Calculated properties

[HSE06] Sr6Te3S2Se [#5]: Sr6S5Se–Sr6Te5Se mixing energy (C2/m endmembers as reference) = 37.50 meV per atom